First-principles data

[OFR2] orthorhombic Y4AsBiSb2 [Cmmm, No. 65]: density of states within about 0.2 eV of the Fermi level = 0.132 states/eV per atom
[HISS] monoclinic MoAs2 [C2/m, No. 12], biaxial ε∥ = -0.8%, (001) plane: density of states within about 0.2 eV of the Fermi level = 0.130 states/eV per atom, energy relative to the unstrained cell = 2.447 meV/atom, mean in-plane stress, positive in tension = -3.066 GPa
[optB88-vdW] A15 PtTa3: density of states within about 0.2 eV of the Fermi level = 1.208 states/eV per atom
[SCAN] NiAl3 [Pmmm]: density of states within about 0.2 eV of the Fermi level = 0.366 states/eV per atom
[GGA-PBEsol] cubic Al3MgO [Pm-3m, No. 221]: density of states within about 0.2 eV of the Fermi level = 0.720 states/eV per atom
[r²SCAN] tetragonal Ga4Ba [I4/mmm, No. 139]: density of states within about 0.2 eV of the Fermi level = 0.241 states/eV per atom, Drude plasma energy (mean over directions) = 4.697 eV, Drude plasma energy (in the basal plane) = 5.178 eV, Drude plasma energy (along c) = 3.543 eV, resistivity times mean free path, ρλ (mean over directions) = 20.30 10⁻¹⁶ Ω m², resistivity times mean free path, ρλ (in the basal plane) = 17.23 10⁻¹⁶ Ω m²
[mBEEF] tetragonal Cu4Pt2Ba [I4/mmm, No. 139]: density of states within about 0.2 eV of the Fermi level = 0.375 states/eV per atom
[r²SCAN] MgYNiCu [F-43m]: density of states within about 0.2 eV of the Fermi level = 0.660 states/eV per atom, mean Fermi velocity = 5.619 10⁵ m/s, Drude plasma energy (mean over directions) = 5.702 eV, resistivity times mean free path, ρλ (mean over directions) = 9.093 10⁻¹⁶ Ω m²
[TM] VIr [Pm-3m]: density of states within about 0.2 eV of the Fermi level = 1.191 states/eV per atom, mean Fermi velocity = 3.576 10⁵ m/s, spin polarisation near the Fermi level = 58.08 %, largest spin moment on one atom = 1.232 μB
[r²SCAN] tetragonal GaMnGe [P4/nmm, No. 129], -2.4% [100] uniaxial strain, lateral dimensions fixed: density of states within about 0.2 eV of the Fermi level = 0.495 states/eV per atom, spin polarisation near the Fermi level = -12.40 %, largest spin moment on one atom = 3.171 μB, uniaxial stress, positive in tension = -2.227 GPa; vs lab value: unstrained GaMnGe (Cu2Sb type, P4/nmm): ordered moment 1.66 μB (for Mn, M(I) site)
[r²SCAN] CrB-type YSi, -1.5% uniaxial strain parallel to [010]: density of states within about 0.2 eV of the Fermi level = 0.473 states/eV per atom, mean Fermi velocity = 4.789 10⁵ m/s, energy relative to the unstrained cell = 3.130 meV/atom, uniaxial stress, positive in tension = -3.127 GPa
[WC] orthorhombic ordered Ti0.5Hf0.5 [Pmma, No. 51]: density of states within about 0.2 eV of the Fermi level = 1.100 states/eV per atom, mean Fermi velocity = 2.645 10⁵ m/s
[DFT-LDA] orthorhombic Al3PtRu2 [Cmmm, No. 65], 3 GPa: density of states within about 0.2 eV of the Fermi level = 0.270 states/eV per atom
[r²SCAN] tetragonal NiRhSc2 [P4/mmm, No. 123]: density of states within about 0.2 eV of the Fermi level = 0.487 states/eV per atom, mean Fermi velocity = 5.149 10⁵ m/s
[HSE] hexagonal ZnLaSi [P-6m2, No. 187], biaxial ε∥ = +3%, (0001) plane: density of states within about 0.2 eV of the Fermi level = 0.510 states/eV per atom, mean Fermi velocity = 4.634 10⁵ m/s, energy relative to the unstrained cell = 23.60 meV/atom, mean in-plane stress, positive in tension = 5.321 GPa
[DFT-LDA] orthorhombic MoHf3 [Immm, No. 71]: density of states within about 0.2 eV of the Fermi level = 0.977 states/eV per atom, mean Fermi velocity = 3.846 10⁵ m/s
[HISS] rhombohedral Ni3IrY2 [R-3m, No. 166], with the lattice vectors of Sc2IrNi3: density of states within about 0.2 eV of the Fermi level = 0.579 states/eV per atom
[r²SCAN] monoclinic Ba2N2F [C2/c, No. 15], biaxial ε∥ = -1%, (001) plane: density of states within about 0.2 eV of the Fermi level = 0.362 states/eV per atom, energy relative to the unstrained cell = 0.863 meV/atom, mean in-plane stress, positive in tension = -0.791 GPa
[r²SCAN] V4Mo2N3 [C2]: density of states within about 0.2 eV of the Fermi level = 0.772 states/eV per atom, shear modulus (Hill average) = 137.7 GPa, Young's modulus (Hill average) = 357.5 GPa, Poisson's ratio (Hill average) = 0.298, longitudinal speed of sound in a polycrystal = 8.069 km/s, transverse speed of sound in a polycrystal = 4.328 km/s
[rev-vdW-DF2] trigonal ordered Ti0.5Zr0.5Se2 [P-3m1, No. 164]: density of states within about 0.2 eV of the Fermi level = 0.220 states/eV per atom
[optB86b-vdW] ScIr2RhB2 [Cmmm]: density of states within about 0.2 eV of the Fermi level = 0.445 states/eV per atom
[HSEsol] L12 Ir3Hf: density of states within about 0.2 eV of the Fermi level = 0.471 states/eV per atom, mean Fermi velocity = 6.309 10⁵ m/s
[optB86b-vdW] trigonal ordered Ta0.5Nb1.5CN [P3m1, No. 156]: density of states within about 0.2 eV of the Fermi level = 0.530 states/eV per atom
[HSE] monoclinic MoO2I2 [C2/c, No. 15], 4 GPa: density of states within about 0.2 eV of the Fermi level = 0.067 states/eV per atom